Simulation summary

Calculations on Pt diffusion along the coincidence-site-lattice interface between Cu(111) and β-Si3N4(0001) (near-coincidence 9:1 cell, rotated through 0°, Si3N4 layer under -0.3% and -0.3% in-plane strain) with RPBE (remark: the same calculation in r2SCAN missed its lab check; an idealized interface) yield a relative energy of substitutional Pt, referenced to the most stable Pt state there of 0.00 eV, a ΔE(Pt_Cu–V_Cu) vs. the lowest-energy Pt configuration there of 0.60 eV and an energy of the Pt interstitial/interstitialcy relative to the lowest-energy Pt configuration there of 0.29 eV. Calculations on an O atom (neighbours Ga at 1.87 Å (which has 4 O), Ga at 1.98 Å (4 O), Zn at 2.05 Å (3 O), In at 2.18 Å (5 O); 2.54 Å from the defect) at an O vacancy (charge 0; the missing O was bonded to 2 In, 1 Ga and 1 Zn; nearest metals Zn at 1.7 Å, Ga at 1.7 Å, In at 2.4 Å, In at 2.4 Å and Ga at 3.3 Å) in amorphous In-Ga-Zn oxide (In:Ga:Zn = 4:1:1) with r2SCAN (remark: such values missed their lab check; a learned potential made the glass) yield a C_Q(¹⁷O) of 2.14 MHz and an EFG asymmetry parameter η of 0.55. With r2SCAN on r2SCAN+rVV10 geometries, we obtain for the reaction Mg-O + HF → Mg-F + H-O of one molecule with one Mg-O bond in glassy MgAl2O4 (a single bond of length 2.01 Å selected for low TS energy, target Mg bound to 5 O, departing O bound to 2 Al plus 1 Mg at 98° and 151° from the bond) (remark: not checked against measurements; a learned potential made the glass; other bonds change too; the search is unsure in glasses with a metal) an encounter complex energy relative to the infinitely separated molecule and glass of -0.43 eV. Calculations on a freestanding 1.18 nm thick membrane with (111) surface orientation, made of Mo in Im-3m (13 layers of atoms, upper face decorated with ordered hydrogen adatoms (5.8 nm⁻²), J ∥ [10-1], T = 300 K) with r2SCAN (remark: not checked against measurements) yield a conductance per unit width in the ballistic limit of 6.63 G₀/nm, a Sharvin conductance per unit cross section GSh/A of 0.434 ×10¹⁵ S/m², a per-area ballistic conductance ratio (G/A)/(G/A)_bulk of 0.377, a conductivity normalised by its bulk value at the same constant τ of 0.115 and a ballistic conductance normalized to the clean-film value in the same crystallographic direction of 0.914. With transition-state theory on RPBE//r2SCAN+rVV10, we obtain for the reaction NH3 → NH2* + H* (dissociative adsorption) on bare p(2×2) reconstruction of Ge(100), dimers buckled (A = 1.28 nm² per surface cell) (remark: r2SCAN+rVV10 missed its lab check on barriers) a lg(r/s⁻¹) per free surface site, gas → TS, 1 Torr, 200 °C of -4.4, a lg(r/s⁻¹) per free surface site, gas → TS, 1 Torr, 300 °C of -3.3, a lg(r/s⁻¹) per free surface site, gas → TS, 1 Torr, 400 °C of -2.6, a log10 k (s⁻¹) for barrier crossing from the adsorbed state, 100 °C of -2.8, a log10 k (s⁻¹) for barrier crossing from the adsorbed state, 200 °C of 0.3 and a log10 k (s⁻¹) for barrier crossing from the adsorbed state, 300 °C of 2.4. Calculations on an O atom (neighbours Zn at 1.94 Å (which has 4 O), Zn at 1.97 Å (4 O), In at 2.08 Å (5 O), Zn at 2.47 Å (5 O); 3.86 Å from the defect) at an O vacancy (charge +2; the missing O was bonded to 1 In and 3 Zn; nearest metals Zn at 1.9 Å, Zn at 2.1 Å, In at 2.5 Å, Zn at 2.6 Å and Zn at 3.1 Å) in amorphous In-Ga-Zn oxide (In:Ga:Zn = 2:1:3) with LAK with a full core hole on r2SCAN geometries (remark: such values missed their lab check; a learned potential made the glass) yield a shift in the O K-edge absorption threshold with respect to the same atom without the defect of -0.37 eV and a shift in the center of gravity of the O K-edge absorption relative to the same atom without the defect of -0.16 eV. Calculations on substitutional sulfur on the oxygen site (S(O)) in monoclinic ZrO2 (charge -1, spin 1/2, on the O site with 3 Zr at a mean 2.09 Å, about C1 symmetry, nucleus: Zr with 7 O at 2.07 to 2.28 Å, 3.17 Å from the atom with the most spin) with PBEsol on HSE06 geometries (remark: not checked against measurements) yield an e²qQ/h (⁹¹Zr) of -9.81 MHz. Calculations on Cu substituting for Si at the coincidence interface of tetragonal MoSi2(110) with Ta-terminated WC-type TaN(0001) (one solute atom per 0.71 nm², matched at 4:9 surface cells, rotated by 0.1°, TaN strained by 2.8% and 2.5%) with PBEsol (remark: the same calculation in r2SCAN missed its lab check; an idealized interface, with no sites tried inside the TaN; the conductor would break within itself first) yield a change in Griffith work of interfacial separation per solute atom (Rice-Wang, negative if embrittling), solute on the TaN fracture surface of 0.94 eV. With r2SCAN, we obtain for an In atom (bonded to 5 O; to 6 O without the defect; 2.39 Å from the defect) at an O vacancy holding one H (charge +1; as H on metal; the missing O was bonded to 2 In and 2 Zn; nearest metals Zn at 2.0 Å, In at 2.2 Å, Zn at 2.3 Å, In at 2.4 Å and In at 2.8 Å) in amorphous In-Zn oxide (In:Zn = 1:5) (remark: not checked against measurements; a learned potential made the glass; without the cell's charged background, about 0.2 eV higher per unit of positive charge; with the core hole its sign may differ) an In 1s BE shift (initial state only) vs. mean In BE of the defect-free film of 0.00 eV and an initial-state chemical shift of the In 1s XPS binding energy from the same atom's defect-free value of 0.42 eV. With r2SCAN, we obtain for the zirconium-carbon pair (Zr(Al)–C(O)) in corundum (Al2O3) (energetically preferred configuration in each charge state) (remark: not checked against measurements) a relaxation volume ΔV_rel of the 0 charge state of 15.7 Å³. With PBE0-D3(BJ)//ωB97X-D3(BJ), we obtain for gaseous CoCp(PF3)⁺ (quartet, cation of: (cyclopentadienyl)(trifluorophosphine)cobalt) (remark: the doublet is spin-contaminated, so the true gap may differ much; a ground state's spin is unsure) an electronic energy of the doublet relative to the quartet of 0.27 eV. Calculations on the reaction RuCp2* → Ru(Cp)* + (Cp)* on Ru(10-15) precovered with 8.9 NH per nm² (in-plane cell area 1.69 nm²) with optB88-vdW//rev-vdW-DF2 (remark: the same calculation in rev-vdW-DF2 missed its lab check on clean surfaces' barriers) yield an activation energy from the adsorbed reactant of 1.67 eV and an apparent activation energy relative to the gas-phase reactant of 0.65 eV. Calculations on the tellurium-platinum pair (Te(Si)–Pt(Si)) in diamond cubic Si in Fd-3m (charge +1, spin 1/2, about Cs symmetry, nucleus: Si with 4 Si at 2.35 to 2.36 Å, 5.88 Å from the atom with the most spin, mean of 2 alike) with r2SCAN on HSE06 geometries yield an atomic spin population (Voronoi partitioning) of 0.032 electrons. With r2SCAN+rVV10, we obtain for the reaction Se-Se + HBr → Se-Br + H-Se of one molecule with one Se-Se bond in glassy GeSe2 (representative site, Se–Se bond 2.35 Å, attacked Se bound to 1 Se and 1 Ge, leaving Se bound to 1 Se and 1 Ge at 91° to the bond) (remark: barely checked against measurements; a learned potential made the glass; probably about 0.2 eV too low, to judge by coupled cluster on molecules) a transition-state energy above the molecule's lowest state beside the bond of 1.28 eV. Calculations on the reaction Rh(acac)(cod)* → Rh(cyclo[CCH2CH2CHCHCH2CH2CH])(acac)* + H* on Rh(211) precovered with 1.1 acac per nm² (1.78 nm² cell, acac: acetylacetonate, cod: 1,5-cyclooctadiene) with rev-vdW-DF2 yield a C-H bond length in the transition state (breaking bond) of 1.61 Å, a magnitude of the TS imaginary frequency with the slab atoms held fixed of 730 1/cm, a net Bader charge on the adsorbate in the activated complex of -0.45 e and a ZPE correction to Ea,fwd of -0.12 eV. With r2SCAN, we obtain for a Zn atom (neighbours O at 1.95, 2.00, 2.14 and 2.19 Å; H at 1.65 Å; nearest metal Zn at 2.79 Å; 1.65 Å from the defect) at interstitial H (charge -1; as H on metal; nearest metals Zn at 1.7 Å, Zn at 1.8 Å, Zn at 2.4 Å, Zn at 3.0 Å and Zn at 3.3 Å) in amorphous In-Zn oxide (In:Zn = 1:3) (remark: not checked against measurements; a learned potential made the glass; it may ionize in a larger cell; usually not the lowest form at this charge; without the cell's charged background, about 0.2 eV higher per unit of positive charge; with the core hole its sign may differ) a Zn 1s BE shift (initial state only) vs. mean Zn BE of the defect-free film of -0.49 eV and an initial-state chemical shift of the Zn 1s XPS binding energy from the same atom's defect-free value of -0.31 eV. Calculations on an ordered monolayer of the carboxylic acid C11H5F17O2 (R-COOH → RCOO* + ½ H2, R = 1H,1H,2H,2H-perfluorodecyl) on bare Co(0001) (3.17 molecules per nm², 1 per cell) with optB88-vdW on rev-vdW-DF2 geometries (remark: this kind of calculation missed its lab check; such changes were mostly too negative; noisy by about 0.05 eV) yield a ΔWF upon coating of 0.54 eV. With r2SCAN+rVV10, we obtain for a single Co adatom at an A step (with a square microfacet) of Ir(111) (remark: this method missed its lab check on barriers) a migration barrier on the upper terrace, by hopping of 0.186 eV, a diffusion barrier for hopping along the lower step edge of 0.808 eV, an Ea for step descent by hopping (initial state at the upper step edge) of 0.309 eV, a saddle-point energy for hopping down the step relative to the terrace-diffusion saddle point of 0.100 eV, an activation energy for step descent via the exchange mechanism, starting at the upper edge of 0.856 eV and an EES (exchange), descent saddle relative to terrace saddle of 0.647 eV. Calculations on C on N's site next to Mg on B's site in BN in F-43m (charge +1, spin 1/2, about C1 symmetry, nucleus: B with 4 N at 1.53 to 1.56 Å, 1.53 Å from the atom with the most spin, mean of 2 alike) with r2SCAN on HSE06 geometries (remark: probably depends on the cell's size) yield a ¹¹B nuclear quadrupole coupling eQV_zz/h of -0.33 MHz and an atomic spin population (Voronoi partitioning) of -0.003 electrons. With ωB97M-V/SMD//B3LYP-D4, we obtain for TS3 (Si–N bond cleavage, Si nitride model cluster Si(NH2)3-NH2, aqueous OH⁻ etchant) (4 further explicit waters, etchant at 1 mol/L, associative path; at this point: Si-N breaks) a Wiberg index of the scissile Si–N bond to the leaving group of 0.22, an IAO partial charge of the central Si of 1.73 e and an IAO charge q(N) of the leaving atom of -0.80 e. With r2SCAN, we obtain for the nearest metal to an H on metal at an O vacancy holding two H (charge 0) in non-crystalline In-Zn oxide of metal composition In:Zn = 5:1 (remark: such values missed their lab check, which had only other elements; a learned potential made the glass; some sites aren't minima in HSE06; some sites include a lasting rearrangement of the glass) an absolute value of C_Q(¹¹⁵In), averaged over 12 In-occupied sites of 258 MHz, an unsigned quadrupolar coupling C_Q of the ¹¹⁵In nucleus, lowest value among 12 sites where the species is In of 138 MHz, a largest absolute ¹¹⁵In quadrupole coupling constant C_Q among 12 sites where the atom is In of 397 MHz, a ¹¹⁵In NQCC (C_Q) magnitude scatter (1σ, N = 12 In sites) of 82 MHz, a size of the quadrupole coupling C_Q of ¹¹⁵In, mean over the 6 sites where it's bonded to 4 O and 1 H of 268 MHz and a size of the quadrupole coupling C_Q of ¹¹⁵In, mean over the 3 sites where it's bonded to 5 O and 1 H of 303 MHz. With r2SCAN+rVV10, we obtain for (Ba, Ta)-codoped t-HfO2 (P42/nmc) with dopants on 3.12% and 6.25% of cation sites, respectively (fully relaxed Hf29Ta2BaO64 supercell, one special quasi-random structure) (remark: this method missed its lab check; the tetragonal cell is distorted, and is tetragonal only on average) an energy relative to the polar orthorhombic Pca2_1 phase of 46.1 meV per formula unit. With scalar-relativistic ωB97M-V, we obtain for the isolated neutral Os–Tl diatomic system (lowest state found, referenced to the free atoms) (remark: not checked against measurements; lacks spin-orbit coupling, which matters here) an interaction energy at a separation of 1.2 Å of 145.9 eV, an interaction energy at a separation of 1.3 Å of 95.57 eV, an interaction energy at a separation of 1.4 Å of 62.86 eV, an interaction energy at a separation of 1.5 Å of 41.40 eV, an interaction energy at a separation of 1.6 Å of 27.19 eV and an interaction energy at a separation of 1.8 Å of 11.05 eV. Calculations on the etch step (*N)2(*NH)SiCl + HF(g) → (*N)2SiClF···*NH2 (HF adding across the Si-N back bond (to *NH)) on (0001)-oriented β-Si3N4 covered by NH2 and NH species at respective areal densities of 6.0 and 6.0 per nm² (simulation cell of 1.50 nm²) with transition-state theory on rev-vdW-DF2//r2SCAN+rVV10 (remark: r2SCAN+rVV10 missed its lab check on barriers; a higher saddle may lie on the way) yield a log₁₀ of the surface reaction rate constant k (s⁻¹) from the adsorbed state at 25 °C of -14.1 and a log₁₀ of the surface reaction rate constant k (s⁻¹) from the adsorbed state at 250 °C of -2.7.